- ordered Sn₀.₅Si₀.₅O₂ (space group Cmmm, no. 65): hybrid DFT (HSE06) calculated energy gap 3.69 eV